Calculated properties

Au2Ga2Sb (P6_3/mmc)
functional: PBEsol+D3(BJ)
N(E) within ~0.2 eV of E_F: 0.333 states/eV per atom